Calculated properties

Within rev-vdW-DF2, a neutral vacancy on the Se sublattice (site 3 of 3) in Mo2SSe3 (P3m1) (24-atom cell, from the pure elements) is found to have a defect formation enthalpy ΔHf of 2.96 eV.

Within DFT-LDA, a 2D slab of 3R-tungsten disulfide (3 layers) (remark: doubtful) is found to have an electron affinity of 4.28 eV.

The (101) surface of niobium ruthenium germanide (NbRu3Ge2) (P4/mmm) (11.4 Å film) was studied in HSE06 hybrid DFT, where its theoretical band gap equals 0.00 eV.

Au incorporated on the Zn sublattice (site 1 of 2) in intermetallic CrZn6 (I4/mmm) (1 in 24) was studied in HSE06 hybrid DFT, where its electronic density of states near the Fermi level (within about 0.4 eV) equals 0.298 states/eV per atom, its spin polarisation near the Fermi level equals -0.40 %, its net spin magnetization integrated over the cell equals 0.343 μ_B and its maximum spin magnetic moment on a single atom equals 3.706 μ_B.

Within r2SCAN meta-GGA, the neutral C self-interstitial in Nb4Cr4CN3 (Amm2) (24-atom cell) is found to have an electronic density of states near the Fermi level (within about 0.4 eV) of 0.374 states/eV per atom.

Within r2SCAN meta-GGA, the (001) intermetallic FeCo2 surface (C2/m) (7.9 Å film) is found to have an electronic density of states near the Fermi level (within about 0.2 eV) of 0.727 states/eV per atom, a spin polarisation near the Fermi level of -65.18 % and a maximum spin magnetic moment on a single atom of 2.882 μ_B.

Within DFT-LDA, calcium tin oxide (CaSn2O3) (Pnma) is found to have an average electron effective mass of 0.65 mₑ.

the (100) intermetallic VIr5 surface (Cmmm) (5.7 Å film) was studied in vdW-DF-C09, where its electronic density of states near the Fermi level (within about 0.2 eV) equals 1.234 states/eV per atom.